First-principles data

α-cristobalite SiO2(101) with 4.9 NH2 per nm², etch step (*O)3Si(NH2) + H2O(g) → (*O)3Si(OH) + NH3(g) (H2O replacing NH2), 1.63 nm² cell by HSE06-D3(BJ)//r2SCAN+rVV10 with a CCSD(T) cluster correction (remark: not checked against measurements; a better way to the gas may need less; the surface is metastable, as it has a lower form) -> desorption energy of the gas-phase product 0.26 eV